First-principles data

formula & symmetry & case & method & remark & result & measured \\
\hline
tetragonal CaGeN & P4/nmm & +2% uniaxial strain parallel to [001] & DFT (r2SCAN) & - & D(E) averaged from about 0.2 eV below to about 0.2 eV above E$_{F}$ 0.166 states/eV per atom; strain energy E$_{s}$ 5.108 meV/atom; axial stress under uniaxial loading (tensile positive) 4.979 GPa & - \\
tetragonal Zn$_{4}$S$_{2}$SeTe & I$\bar{4}$2m & - & MACE-MPA-0 (machine-learned potential) & - & formation energy from the elements -0.67 eV per atom & - \\
tetragonal CdIn$_{2}$PbAs$_{4}$ & I$\bar{4}$2m & - & PET-OMAD-S (machine-learned potential) & - & Hill-averaged shear modulus G$_{H}$ 23.20 GPa; Young's modulus (Voigt–Reuss–Hill average) 60.22 GPa; C11 69.38 GPa; C12 39.64 GPa; C13 39.73 GPa; C33 69.87 GPa & - \\
cubic WMoNiAl & F$\bar{4}$3m & - & DFT (PBEsol) & - & incompressibility 226 GPa & - \\
rhombohedral Mg$_{3}$NbSbO$_{8}$ & R3m & - & OFR2 & doubtful & harmonic mean of the directional hole effective masses 1.286 m0 & - \\
tetragonal SrPtGe$_{2}$Si & I4mm & - & DFT (r2SCAN) & - & V/N 19.8 Å³ per atom & - \\
tetragonal Sc$_{2}$TiZnC & P4/mmm & - & DFT (r2SCAN) & - & D(E) averaged from about 0.2 eV below to about 0.2 eV above E$_{F}$ 0.671 states/eV per atom & - \\
trigonal B$_{2}$Al$_{4}$P$_{5}$As & P3m1 & - & B3PW91 & - & theoretical E$_{g}$ 1.86 eV & - \\
KNa2Sb & Fm-3m & - & PBEsol+D3(BJ) & - & V/N 26.3 Å³ per atom & - \\
SrPdRuGe2 & F222 & - & DFT (PBEsol) & - & D(E) averaged from about 0.4 eV below to about 0.4 eV above E$_{F}$ 0.410 states/eV per atom & - \\
LiSi2P3 & Imm2 & +0.75% shear strain between [001] and [100] & DFT (r2SCAN) & - & strain energy E$_{s}$ 0.157 meV/atom; tangential stress 0.352 GPa & - \\
scheelite calcium tungstate & - & - & DFT (PBEsol) & - & lowest zone-center optical phonon frequency (negative if imaginary) 76.66 cm⁻¹; ε$_{∞}$ (isotropic average) 3.929; directionally averaged long-wavelength refractive index 1.982; Δn (n$_{e}$ − n$_{o}$) 0.021 & electronic permittivity = 3.75 (scheelite, along c), refractive index = 1.918 (scheelite, at 589 nm), size of the birefringence = 0.016 (scheelite, single crystal, at 589 nm) \\
rhombohedral Na$_{2}$ScO$_{6}$I & R$\bar{3}$ & - & rVV10 & - & C33 197.2 GPa; C44 52.60 GPa; Voigt-Reuss-Hill Poisson ratio ν$_{VRH}$ 0.275; polycrystalline longitudinal sound velocity 6.896 km s⁻¹; transverse wave speed c$_{T}$ in a polycrystalline solid 3.843 km s⁻¹; θ$_{D}$ from elastic constants 555.4 K & - \\
cadmium tin phosphide chalcopyrite & - & - & PET-OMAD-S (machine-learned potential) & without LO-TO splitting & highest-frequency Γ mode without LO–TO splitting 339 cm⁻¹ & - \\
tetragonal Zn$_{4}$Se$_{3}$Te & I$\bar{4}$2m & - & WC+SOC & - & harmonic mean of the directional hole effective masses 0.163 m0 & - \\
monoclinic Sr$_{2}$TiSnO$_{6}$ & C2/m & - & hybrid DFT (HSE06) & - & theoretical E$_{g}$ 4.76 eV & - \\